Computed values

[PBEsol] LiTiFePt (F4̄3m) (remark: without LO-TO splitting): maximum zone-center phonon frequency (no LO-TO splitting) = 483 cm⁻¹
[PBEsol] VTa₂NbC₄ (R3m) (remark: without LO-TO splitting): maximum zone-center phonon frequency (no LO-TO splitting) = 693 cm⁻¹
[PET-OMAD-S (machine-learned potential)] Y₃CuZn₂ (P4/mmm) (remark: without LO-TO splitting): maximum zone-center phonon frequency (no LO-TO splitting) = 156 cm⁻¹
[PBEsol] Ti4TaFe5 (P4/mmm) (remark: without LO-TO splitting): maximum zone-center phonon frequency (no LO-TO splitting) = 377 cm⁻¹
[SevenNet-l3i5 (machine-learned potential)] Hf₂Co₃Al (P6₃/mmc) (remark: without LO-TO splitting): maximum zone-center phonon frequency (no LO-TO splitting) = 365 cm⁻¹
[PBEsol] Ti₅NbRu₆ (Immm) (remark: without LO-TO splitting): maximum zone-center phonon frequency (no LO-TO splitting) = 321 cm⁻¹
[PET-OMat-S (machine-learned potential)] NbCuAl (I4mm) (remark: without LO-TO splitting): maximum zone-center phonon frequency (no LO-TO splitting) = 311 cm⁻¹
[PBEsol] ordered Hg₀.₅Zn₀.₅S₀.₅Se₀.₅ (Pm) (remark: without LO-TO splitting): maximum zone-center phonon frequency (no LO-TO splitting) = 297 cm⁻¹
[PBEsol+U] AgCoF₄ (Cmmm) (remark: not the ground state; without LO-TO splitting): maximum zone-center phonon frequency (no LO-TO splitting) = 549 cm⁻¹
[SevenNet-0 (machine-learned potential)] MgHfNiCu (F4̄3m) (remark: without LO-TO splitting): maximum zone-center phonon frequency (no LO-TO splitting) = 261 cm⁻¹
[r2SCAN] PtPdNi₂ (R3̄m) (remark: without LO-TO splitting): maximum zone-center phonon frequency (no LO-TO splitting) = 236 cm⁻¹
[rVV10] magnesium molybdate (C2/c) (remark: without LO-TO splitting): maximum zone-center phonon frequency (no LO-TO splitting) = 887 cm⁻¹
[PBEsol] GaAl₂N₂P (P3m1) (remark: without LO-TO splitting): maximum zone-center phonon frequency (no LO-TO splitting) = 696 cm⁻¹
[PET-MAD-S 1.6 (machine-learned potential)] SrPd₂GaSi (P4/nmm) (remark: without LO-TO splitting): maximum zone-center phonon frequency (no LO-TO splitting) = 305 cm⁻¹
[PET-OMAD-S (machine-learned potential)] Pd₆AgZn₂ (Fmmm) (remark: without LO-TO splitting): maximum zone-center phonon frequency (no LO-TO splitting) = 215 cm⁻¹
[PET-OMat-S (machine-learned potential)] YNi₂Zn₄ (I4/mmm) (remark: without LO-TO splitting): maximum zone-center phonon frequency (no LO-TO splitting) = 247 cm⁻¹